InBi (Pmmn), (010) surface, 11.3 Å film by vdW-DF-cx (remark: doubtful) => density of states within about 0.2 eV of the Fermi level 0.576 states/eV per atom